First-principles data

## amorphous InGaZnO4, In atom (neighbours O at 1.98, 2.26, 2.35, 2.39 and 2.51 Å; H at 1.79 Å; nearest metal Ga at 3.10 Å; 1.79 Å from the defect) at an O vacancy holding two H (charge +2; as one H on metal and a hydroxyl; the missing O was bonded to 3 In and 1 Zn; nearest metals In at 2.0 Å, In at 2.3 Å, In at 2.4 Å, Zn at 2.4 Å and Zn at 3.0 Å)
HSE06 on r2SCAN geometries results
remark: such values missed their lab check, which had only other elements; a learned potential made the glass
quadrupole coupling C_Q of ¹¹⁵In: -554 MHz
field-gradient asymmetry η: 0.28